DFT results

Within DFT (PBEsol), the V₂W₃(110) surface in C2/m (4.1-Å-thick slab) is found to have a N(E) within ~0.2 eV of EF of 1.149 states/eV per atom.
Ge₂N₂O in Cmc2₁ was studied in DFT (PBE), where its calculated E_gap equals 2.5 eV.